DFT results

With r2SCAN+rVV10 with HSE06 band edges, we obtain for hexagonal BN (0001) covered by rhombohedral KNdTe$_2$ (0001) (remark: 4f levels left out) a valence offset (film less substrate) of 4.46 eV and a conduction offset (film less substrate) of 0.537 eV.

Calculations on Fm-3m YH2(111) on Fm-3m YPo(100) with r2SCAN+rVV10 yield a work of separation of 0.809 J/m², a shortest distance across of 2.21 Å and a contact potential of -0.457 eV.

Calculations on cubic BaTe (100) covered by rhombohedral AlF$_3$ (01$\bar{1}$2) with r2SCAN+rVV10 with HSE06 band edges yield a valence offset (film less substrate) of -7.25 eV and a conduction offset (film less substrate) of 1.45 eV.

With r2SCAN+rVV10, we obtain for the tetragonal PtS (101)/anti-Ruddlesden-Popper Ca$_4$P$_2$O (001) interface a work of separation of 1.17 J/m², a shortest distance across of 2.23 Å and an interface dipole of 2.34 eV.

Calculations on P4/nmm Bi2OS2(001) on P4/nmm LaCuOSe(102) with r2SCAN+rVV10 with HSE06 band edges yield a valence offset (film less substrate) of -0.678 eV and a conduction offset (film less substrate) of -2.36 eV.

Calculations on SnSe$_2$/BiITe bilayer with r2SCAN+rVV10 with HSE06 band edges yield an electron barrier from the lower sheet into the upper of -0.359 eV.

With r2SCAN+rVV10, we obtain for the interface between NiAl (110) and Ta-terminated TaN (10$\bar{1}$1) (tungsten carbide structure) a work of separation of 3.53 J/m², a work of adhesion (at most twice the metal's surface energy) of 3.53 J/m², a contact angle of 40.0 degrees and a spacing of 2.31 Å.

With DFT-r2SCAN, we obtain for NiAgBi2 in P-3m1 a shear modulus of 27 GPa and a Young's modulus of 73 GPa.